clean (0001) facet of Ru, H2 adsorbed on a full inhibitor layer of aniline (bound by aniline → C6H6N* + ½ H2; 1.9 per nm²), A = 1.57 nm² per cell
functional: optB88-vdW//r²SCAN+rVV10
remark: r2SCAN+rVV10 missed its lab check on layers' densities and losses
energy of molecular adsorption, with negative values meaning bound: -0.31 eV